[ωB97M-V//ωB97X-D3(BJ)] reactant complex of the gas-phase ligand exchange Sc(acac)3 + AlH3 → ScH(acac)2 + AlH2(acac), singlet; acac: acetylacetonate (remark: not checked against measurements): enthalpy change from the free reactants at 298 K = -103.8 kJ mol⁻¹
[optB88-vdW on rev-vdW-DF2 geometries] bare NiAl(110), ordered monolayer of the sulfonic acid C8H18O3S (R-SO3H → RSO3* + ½ H2, R = octyl) (remark: this kind of calculation missed its lab check): grafting density σ with the lower energy per molecule (tested at 3.46 and 4.33) = 4.33 molecules/nm²